DFT-r2SCAN predicts that a neutral Se-on-Te antisite (site 7 of 7) in WV3SeTe7 (R3m) (36-atom cell, from the pure elements) (remark: doubtful: it includes the strain energy of another functional's geometry) has an E_form of -0.7 eV.
DFT (LDA) predicts that a neutral strontium vacancy defect in tetragonal SrFeRhAs2 (I-4m2, tetragonal) (25-atom cell, from the pure elements) (remark: doubtful: it includes the strain energy of another functional's geometry) has an E_form of 2.8 eV.
BLYP predicts that neutral hydrogen in an interstitial position in monoclinic Pt3In (C2/m, monoclinic) (32-atom cell, In-rich) (remark: doubtful: it includes the strain energy of another functional's geometry) has an E_form of 0.8 eV.
DFT-HSE06 predicts that a neutral cobalt vacancy defect in orthorhombic CoAsO4 (Pnc2, orthorhombic) (48-atom cell, from the pure elements) has an E_form of 8.3 eV.
DFT-r2SCAN predicts that a neutral vanadium vacancy defect in rhombohedral TiVO3 (R32, rhombohedral) (40-atom cell, from the pure elements) (remark: not the ground state) has an E_form of 1.9 eV.
SevenNet-l3i5+D3(BJ) (machine-learned potential) predicts that a neutral arsenic-on-gallium antisite defect in trigonal In5Ga3As8 (P3m1, trigonal) (32-atom cell, from the pure elements) has an E_form of 1.3 eV.
PET-MAD-S 1.6 (machine-learned potential) predicts that a neutral scandium vacancy defect (site 1 of 2) in monoclinic Sc2HfTaC4 (P2/m, monoclinic) (32-atom cell, from the pure elements) has an E_form of 8.5 eV.
DFT-r2SCAN predicts that a neutral palladium vacancy defect in rhombohedral Sr2PtPd3 (R-3m, rhombohedral) (24-atom cell, from the pure elements) has an E_form of 1.8 eV.